Simulation summary

compound; case; functional; remark; reverse activation barrier from the separately adsorbed products [eV]
elementary step SiH₃Cl* → SiH₂Cl* + H* over Ni/Si-terminated NiSi(111) with 7.8 Ni adatoms per nm²; 1.16 nm² cell; r²SCAN+rVV10//rev-vdW-DF2; "the same calculation in rev-vdW-DF2 missed its lab check on clean surfaces' barriers; an adsorbed state may be short-lived; the saddle is mainly another motion than the bond's breaking"; 1.05